Simulation summary

bare RuAl (110) substrate, I atom (bonded to 2 Ru of the surface) of reacted SiH2I2 (split into SiH (on Ru), H (on Ru), I (on Ru) and I (on Al and Ru)), surface coverage 1.00 nm⁻²
functional: PBEsol ΔSCF on r²SCAN+rVV10 geometries
remark: its lab check passed, but had no case like this; other products may be lower
Fermi-referenced I 3d5/2 XPS binding energy calibrated to a single measured peak: 619.68 eV

CCCC* → CCC* + C* on Rh(111)
functional: rev-vdW-DF2
length of the breaking C-C bond at the TS: 2.04 Å
magnitude of the TS imaginary frequency with the slab atoms held fixed: 381 cm-1
net Bader charge of the adsorbate at the transition state: -0.98 e
ZPVE correction to the forward barrier height: -0.04 eV

amorphous indium gallium oxide with an atomic In:Ga ratio of 3:1, In atom (bonded to 6 O; 3.81 Å from the defect) at an O vacancy holding one H (charge +1; as H on metal; the missing O was bonded to 3 In and 1 Ga; nearest metals Ga at 1.7 Å, In at 2.2 Å, In at 2.5 Å, Ga at 3.3 Å and In at 3.4 Å)
functional: LAK on r²SCAN geometries
remark: such values missed their lab check, which had only other elements; a learned potential made the glass
¹¹⁵In quadrupolar coupling constant C_Q: -160 MHz

the reaction HCOOH* + O* → HCOO* + OH* on Ru(0001)
functional: rev-vdW-DF2
length of the breaking O-H bond in the transition state: 1.23 Å
length of the forming H-O bond in the transition state: 1.20 Å
magnitude of the TS imaginary frequency with the slab atoms held fixed: 793 cm-1
net Bader charge of the adsorbate at the transition state: -1.02 e
ZPVE correction to the forward barrier height: -0.13 eV

surface reaction RhCl<sub>2</sub>* + H* ⟶ RhCl* + HCl* on the Al/Rh-terminated RhAl(110) slab
functional: harmonic transition-state theory on r²SCAN+rVV10//rev-vdW-DF2
remark: the same calculation in rev-vdW-DF2 missed its lab check on barriers; only an estimate, as no saddle converged
log10 k<sub>fwd</sub> (s⁻¹ per site, unit coverages) at 200 °C: -6.2
log10 k<sub>fwd</sub> (s⁻¹ per site, unit coverages) at 300 °C: -2.6
log10 k<sub>fwd</sub> (s⁻¹ per site, unit coverages) at 400 °C: -0.1
log10 of the reverse rate constant in s⁻¹ at 300 °C, per site at unit coverages: 12.5

[IrCl6]2- (solvent: water), octahedral coordination, spin doublet
functional: B3LYP-D4/C-PCM with no outer waters
Ir–Cl bond length: 2.370 Å

second transition state in the aqueous cleavage of the Si-C bond of SiF3-CH3 (a cluster model of a low-k organosilicate) by F⁻ with NH4⁺, 3 further explicit waters, etchant at 1 mol/L, its parts already together, associative path; at this point: Si-O forms
functional: B3LYP-D4/C-PCM
Si-C bond distance (bond to the leaving group): 1.881 Å
imag. freq. (abs. value): 77 cm-1
length of the forming Si–O bond: 2.667 Å
entering group–reaction centre–leaving group angle: 78 degrees

HfF<sub>4</sub> adsorbed on hydroxylated m-HfO<sub>2</sub>(-111), 2.3 terminal + 2.3 bridging OH nm⁻², molecular adsorption, coverage 0.76 nm⁻²
functional: ωB97M-V//r²SCAN+rVV10
remark: not checked against measurements
adsorption energy, defined as E(adsorbate/surface) − E(surface) − E(free adsorbate): -3.60 eV